Calculated properties

LDA predicts that P42/nmc-phase Hf0.5Zr0.5O2 with 3.12% O-site vacancies left uncompensated (clamped to the polar phase's (111) plane at 0% biaxial strain, in its own lowest orientation, one quasi-random Hf16Zr16O62 cell) (remark: not checked against measurements) has a min(a_pc, b_pc, c_pc) of 5.012 Å, a length of the middle pseudocubic axis of 5.012 Å and a longest pseudocubic axis of 5.113 Å.

r2SCAN+rVV10 gives Hf0.5Zr0.5O2:Te (Pca2₁, Te on 12.5% of cation sites) (stress-free, one quasi-random Hf14Zr14Te4O64 cell) (remark: not checked against measurements) a lattice parameter a of 5.307 Å, a b of 5.069 Å and a c of 5.077 Å.